First-principles data

compound  space group  case  functional  remark  result
AgCuGa2Te3Se  P1  -  PBEsol  doubtful: the gap is so narrow that the bands may be inverted  hole mass (harmonic mean over directions) 0.087 m_e
YNbN2O  Pmc21, no. 26  -  HSE06  doubtful  hole mass (harmonic mean over directions) 0.885 m_e
Sn2S3Se  Cm  sheet, 2 layers  LDA  -  hole mass (harmonic mean over directions) 0.436 m_e
ordered AlP0.4Sb0.6  R3m, no. 160  -  LDA  doubtful: the gap is so narrow that the bands may be inverted  hole mass (harmonic mean over directions) 0.219 m_e
CsRbIn2O2  Cm, no. 8  -  r2SCAN+D3(BJ)-ATM  -  hole mass (harmonic mean over directions) 1.046 m_e
KNaHg2Br6  R-3, no. 148  -  PBEsol  doubtful  hole mass (harmonic mean over directions) 1.594 m_e
Pb2GeO4 (lead orthogermanate)  Fddd, no. 70  -  HSE06  -  hole mass (harmonic mean over directions) 0.944 m_e; highest zone-centre vibration of the computed cell 747.8 cm⁻¹
Y4N2Br3Cl3  Cm, no. 8  -  PBEsol  -  hole mass (harmonic mean over directions) 2.582 m_e; energy of mixing from Y2NCl3 and Y2NBr3 in the C2/m structure 0.406 meV/atom
InAlGa3Sb5  Cm  -  MGGAC  -  hole mass (harmonic mean over directions) 0.198 m_e; median energy of the optical transitions 4.076 eV
BaPbAl4S8  P422, no. 89  -  r2SCAN  -  hole mass (harmonic mean over directions) 1.827 m_e; energy of mixing from BaAl2S4 and PbAl2S4 in the P4/nbm structure 4.755 meV/atom
GaAl2P2Sb  I-4m2, no. 119  -  r2SCAN+SOC  -  hole mass (harmonic mean over directions) 0.239 m_e
HfH2Se2  C2/m, no. 12  -  LDA  -  hole mass (harmonic mean over directions) 0.252 m_e
CsMgZn3As3  Pmm2  -  r2SCAN-L  -  hole mass (harmonic mean over directions) 0.341 m_e
Sr3V2O8 (strontium orthovanadate)  C2, no. 5  -  r2SCAN  doubtful  hole mass (harmonic mean over directions) 2.083 m_e
ilmenite-type ZnGeO3  R-3  -  HSEsol  -  hole mass (harmonic mean over directions) 1.882 m_e
MgCd3Zn2S6  Cm, no. 8  -  r2SCAN  -  hole mass (harmonic mean over directions) 0.540 m_e